Calculated properties

compound & symmetry & theory & refractive index extrapolated to infinite wavelength & electronic contribution to the dielectric constant & real refractive index (589 nm) & zero-frequency electronic birefringence Δn(0) & birefringence at 589 nm & νd \\
\hline
monoclinic rubidium lanthanum tungstate & C2/m, no. 12 & r2SCAN shifted to the HSE06 gap & 2.02 & 4.07 & 2.06 & 0.019 & 0.022 & 31 \\